crystal, symmetry, system, method, result
AlNbC₂(11-20) surface, "R-3m, rhombohedral", 6.2 Å thin film, r2SCAN, average nearest-neighbour interatomic distance 2.041 angstrom; film thickness measured between the outermost atomic centers 4.671 angstrom; separation of the closest pair of atoms 2.009 angstrom
magnesium selenite(100) surface, "Pnma, orthorhombic", 11.8 Å thin film, r2SCAN, average nearest-neighbour interatomic distance 1.799 angstrom; film thickness measured between the outermost atomic centers 10.87 angstrom; separation of the closest pair of atoms 1.710 angstrom
Au₅Zn₂(001) surface, "C2/c, monoclinic", 11.0 Å thin film, r2SCAN, average nearest-neighbour interatomic distance 2.616 angstrom; film thickness measured between the outermost atomic centers 9.381 angstrom; separation of the closest pair of atoms 2.541 angstrom
Ca₄La₂As₃O₂(101) surface, "I4/mmm, tetragonal", 13.3 Å thin film, r2SCAN, average nearest-neighbour interatomic distance 2.541 angstrom; film thickness measured between the outermost atomic centers 13.02 angstrom; separation of the closest pair of atoms 2.276 angstrom
Ti₃In₂(0001) surface, "R-3m, rhombohedral", 4.9 Å thin film, PBEsol, average nearest-neighbour interatomic distance 2.715 angstrom; film thickness measured between the outermost atomic centers 3.743 angstrom; separation of the closest pair of atoms 2.692 angstrom
YAuCuSi2, -, "(100) film, about 10 Å thick, with Ag for the outermost Au", PBEsol, average nearest-neighbour interatomic distance 2.504 angstrom; thickness excluding van der Waals radii 8.497 angstrom; distance from a substituent to the closest unsubstituted atom of the slab 2.468 angstrom
Zr₂Ta₂WC₅(100) surface, "C2/m, monoclinic", 13.8 Å thin film, r2SCAN, average nearest-neighbour interatomic distance 2.143 angstrom; film thickness measured between the outermost atomic centers 12.58 angstrom; separation of the closest pair of atoms 1.883 angstrom
AuAl, P4/nmm, "(100) surface, 10.6 Å film", r2SCAN, average nearest-neighbour interatomic distance 2.569 angstrom; film thickness measured between the outermost atomic centers 8.791 angstrom; separation of the closest pair of atoms 2.560 angstrom
LaCu₃Ge₂(10-10) surface, "P6₃/mmc, hexagonal", 10.6 Å thin film, r2SCAN, average nearest-neighbour interatomic distance 2.506 angstrom; film thickness measured between the outermost atomic centers 9.359 angstrom; separation of the closest pair of atoms 2.283 angstrom
Ti₃Zn₂N(001) surface, "P4₁32, cubic", 10.1 Å thin film, r2SCAN, average nearest-neighbour interatomic distance 2.172 angstrom; film thickness measured between the outermost atomic centers 9.488 angstrom; separation of the closest pair of atoms 1.837 angstrom
Ba₃IrO₇(100) surface, "P4/mbm, tetragonal", 11.6 Å thin film, r2SCAN, average nearest-neighbour interatomic distance 2.151 angstrom; film thickness measured between the outermost atomic centers 10.47 angstrom; separation of the closest pair of atoms 1.821 angstrom
Cu₂ZnAl₂(100) surface, "Pmmn, orthorhombic", 8.1 Å thin film, r2SCAN, average nearest-neighbour interatomic distance 2.458 angstrom; film thickness measured between the outermost atomic centers 6.291 angstrom; separation of the closest pair of atoms 2.438 angstrom
NiAuIn₂(10-10) surface, "P-3m1, trigonal", 7.2 Å thin film, r2SCAN, average nearest-neighbour interatomic distance 2.579 angstrom; film thickness measured between the outermost atomic centers 5.638 angstrom; separation of the closest pair of atoms 2.570 angstrom
Au2Ag, Cmcm, "(100) surface, 4.1 Å film", r2SCAN, average nearest-neighbour interatomic distance 2.816 angstrom; film thickness measured between the outermost atomic centers 2.404 angstrom; separation of the closest pair of atoms 2.811 angstrom
Sr6MgAg, I4/mmm, "(100) surface, 11.4 Å film", r2SCAN, average nearest-neighbour interatomic distance 3.574 angstrom; film thickness measured between the outermost atomic centers 8.875 angstrom; separation of the closest pair of atoms 3.182 angstrom
Pt₂Ni₃Sn₄(11-20) surface, "P3m1, trigonal", 6.2 Å thin film, r2SCAN, average nearest-neighbour interatomic distance 2.561 angstrom; film thickness measured between the outermost atomic centers 4.648 angstrom; separation of the closest pair of atoms 2.493 angstrom
SrInN(100) surface, "P4/nmm, tetragonal", 5.8 Å thin film, r2SCAN, average nearest-neighbour interatomic distance 2.191 angstrom; film thickness measured between the outermost atomic centers 4.537 angstrom; separation of the closest pair of atoms 2.022 angstrom
FePt₂(11-20) surface, "P6₃/mmc, hexagonal", 8.6 Å thin film, r2SCAN, average nearest-neighbour interatomic distance 2.549 angstrom; film thickness measured between the outermost atomic centers 6.524 angstrom; separation of the closest pair of atoms 2.468 angstrom
Au3Ag8, C2/m, "(100) surface, 13.1 Å film", r2SCAN, average nearest-neighbour interatomic distance 2.850 angstrom; film thickness measured between the outermost atomic centers 12.63 angstrom; separation of the closest pair of atoms 2.766 angstrom
ScCrAs₂(11-20) surface, "R-3m, rhombohedral", 7.5 Å thin film, PBEsol, average nearest-neighbour interatomic distance 2.518 angstrom; film thickness measured between the outermost atomic centers 5.963 angstrom; separation of the closest pair of atoms 2.434 angstrom
AgCuAl2Te4, I-42m, "(100) surface, 9.1 Å film", HSE06, average nearest-neighbour interatomic distance 2.564 angstrom; film thickness measured between the outermost atomic centers 9.552 angstrom; separation of the closest pair of atoms 2.423 angstrom
Mo₈Cr(110) surface, "I4/mmm, tetragonal", 13.1 Å thin film, r2SCAN, average nearest-neighbour interatomic distance 2.628 angstrom; film thickness measured between the outermost atomic centers 10.84 angstrom; separation of the closest pair of atoms 2.573 angstrom
LaO₂(100) surface, "Immm, orthorhombic", 11.1 Å thin film, HSE06, average nearest-neighbour interatomic distance 1.993 angstrom; film thickness measured between the outermost atomic centers 9.434 angstrom; separation of the closest pair of atoms 1.470 angstrom
MgCd₂S₂Se(100) surface, "Imm2, orthorhombic", 10.4 Å thin film, HSE06, average nearest-neighbour interatomic distance 2.487 angstrom; film thickness measured between the outermost atomic centers 8.847 angstrom; separation of the closest pair of atoms 2.409 angstrom